DFT results

Task: estimate the CCSD(T)//ωB97X-D3(BJ) result for the gas-phase dissociative electron attachment e⁻ + BCl2(NHMe) → BCl(NHMe) + Cl⁻ (remark: not checked against measurements).
Answer: thermochemical threshold energy at 0 K 1.63 eV

Task: estimate the ωB97M-V//ωB97X-D3(BJ) result for the gas-phase dissociative ionization e⁻ + BMe2Br → BMe2 + Br⁺ + 2 e⁻ (remark: not checked against measurements).
Answer: thermochemical threshold energy at 0 K 16.27 eV

Task: estimate the ωB97M-V//ωB97X-D3(BJ) result for the gas-phase ion-pair formation e⁻ + SiF3(NHtBu) → SiF3⁻ + NHtBu⁺ (rearranged) + e⁻ (remark: not checked against measurements).
Answer: thermochemical threshold energy at 0 K 7.31 eV

Task: estimate the r2SCAN-D4//ωB97X-D3(BJ) result for the gas-phase dissociative ionization e⁻ + Al(tBu)Cl2 → Al(tBu)Cl + Cl⁺ + 2 e⁻ (remark: not checked against measurements).
Answer: thermochemical threshold energy at 0 K 17.99 eV

Task: estimate the B2GP-PLYP-D3(BJ)//ωB97X-D3(BJ) result for the gas-phase dissociative electron attachment e⁻ + In(SH)3 → In(SH)2⁻ + SH (remark: not checked against measurements).
Answer: thermochemical threshold energy at 0 K 0.38 eV

Task: estimate the r2SCAN-D4//ωB97X-D3(BJ) result for the gas-phase ion-pair formation e⁻ + CH2NHMe → CH3NHCH⁺ + H⁻ + e⁻ (parent molecule: methylaminomethyl radical) (remark: not checked against measurements).
Answer: thermochemical threshold energy at 0 K 10.10 eV

Q: What does CCSD(T)//ωB97X-D3(BJ) give for dissociative electron capture by gaseous CH3Cl to give CH3 + Cl⁻ (remark: not checked against measurements)?
A: The thermochemical threshold energy at 0 K is -0.03 eV.

Task: estimate the CCSD(T)//ωB97X-D3(BJ) result for the gas-phase dissociative ionization e⁻ + SiH2(SH) → SiH(SH)⁺ + H + 2 e⁻ (remark: not checked against measurements).
Answer: thermochemical threshold energy at 0 K 11.10 eV

Q: What does ωB97M-V//ωB97X-D3(BJ) give for the gas-phase dissociative ionization e⁻ + IrCp(CO)(PH3) → IrCp(CO)⁺ + PH3 + 2 e⁻ (remark: not checked against measurements)?
A: The thermochemical threshold energy at 0 K is 9.30 eV.

Task: estimate the B2GP-PLYP-D3(BJ)//ωB97X-D3(BJ) result for the gas-phase dissociative ionization e⁻ + GaMe(NMe2) → Ga(NMe2) + CH3⁺ + 2 e⁻ (remark: not checked against measurements).
Answer: thermochemical threshold energy at 0 K 10.84 eV

Task: estimate the CCSD(T)//ωB97X-D3(BJ) result for the gas-phase dissociative ionization e⁻ + AgCp → Ag⁺ + Cp + 2 e⁻ (remark: not checked against measurements).
Answer: thermochemical threshold energy at 0 K 9.13 eV

Task: estimate the B2GP-PLYP-D3(BJ)//ωB97X-D3(BJ) result for the gas-phase dissociative ionization e⁻ + PH2(iPr) → PH2⁺ + iPr + 2 e⁻ (remark: not checked against measurements).
Answer: thermochemical threshold energy at 0 K 12.54 eV

Q: What does ωB97M-V//ωB97X-D3(BJ) give for the gas-phase dissociative electron attachment e⁻ + NbCl5(NH3) → NbCl4(NH3)⁻ + Cl (remark: not checked against measurements; far from the other functionals)?
A: The thermochemical threshold energy at 0 K is 0.40 eV.

Q: What does B2GP-PLYP-D3(BJ)//ωB97X-D3(BJ) give for the gas-phase dissociative ionization e⁻ + BH(NH2)2 → B(NH2)2 + H⁺ + 2 e⁻ (remark: not checked against measurements)?
A: The thermochemical threshold energy at 0 K is 18.07 eV.

Q: What does ωB97M-V//ωB97X-D3(BJ) give for the dissociative attachment process e + GeOI2 → I + GeOI⁻ in the gas phase (remark: not checked against measurements)?
A: The thermochemical threshold energy at 0 K is -1.68 eV.

Q: What does ωB97M-V//ωB97X-D3(BJ) give for the gas-phase dissociative electron attachment e⁻ + GaMe2(dmp) → GaMe(dmp) + CH3⁻ (dmp: 3-dimethylaminopropyl) (remark: not checked against measurements)?
A: The thermochemical threshold energy at 0 K is 3.30 eV.

Task: estimate the ωB97M-V//ωB97X-D3(BJ) result for the gas-phase dissociative ionization e⁻ + SiH2(nBu) → SiH2⁺ + nBu + 2 e⁻ (remark: not checked against measurements).
Answer: thermochemical threshold energy at 0 K 11.55 eV

Q: What does PBE0-D3(BJ)//ωB97X-D3(BJ) give for the gas-phase dissociative electron attachment e⁻ + GeMe2Et → GeMeEt⁻ + CH3 (remark: not checked against measurements)?
A: The thermochemical threshold energy at 0 K is 1.50 eV.

Q: What does ωB97M-V//ωB97X-D3(BJ) give for the gas-phase dissociative ionization e⁻ + GaCl3(OMe2) → GaCl3 + Me2O⁺ + 2 e⁻ (remark: not checked against measurements)?
A: The thermochemical threshold energy at 0 K is 10.79 eV.

Q: What does PBE0-D3(BJ)//ωB97X-D3(BJ) give for the gas-phase dissociative ionization e⁻ + Ru(CO)(PMe3) → Ru(CO)⁺ + PMe3 + 2 e⁻ (remark: not checked against measurements; a ground state's spin is unsure)?
A: The thermochemical threshold energy at 0 K is 9.38 eV.

Task: estimate the ωB97M-V//ωB97X-D3(BJ) result for dissociative electron capture by gaseous CFBrI to give CFBr + I⁻ (remark: not checked against measurements).
Answer: thermochemical threshold energy at 0 K -1.76 eV

Q: What does ωB97M-V//ωB97X-D3(BJ) give for the gas-phase dissociative electron attachment e⁻ + CH2SiH3 → SiH3⁻ + CH2 (parent molecule: silylmethyl radical) (remark: not checked against measurements)?
A: The thermochemical threshold energy at 0 K is 2.77 eV.

Task: estimate the r2SCAN-D4//ωB97X-D3(BJ) result for the gas-phase ion-pair formation e⁻ + CuCp(CNMe) → CuCp⁺ + CNMe⁻ (as loosely held pieces) + e⁻ (CNMe: methyl isocyanide) (remark: not checked against measurements).
Answer: thermochemical threshold energy at 0 K 10.14 eV

Q: What does r2SCAN-D4//ωB97X-D3(BJ) give for the gas-phase dissociative electron attachment e⁻ + MoCpCl → MoCp⁻ + Cl (remark: not checked against measurements)?
A: The thermochemical threshold energy at 0 K is 4.21 eV.